DFT results

Crystal; Symmetry; System; Functional; Result
tetragonal AuZrP2; P4/nmm; on the lattice of CuZrP2; PBEsol; density of states within about 0.2 eV of the Fermi level 0.349 states/eV per atom
rhombohedral ScZrP2; R-3m; -; LDA; "density of states within about 0.2 eV of the Fermi level 0.378 states/eV per atom; mean Fermi velocity 6.234 10⁵ m/s"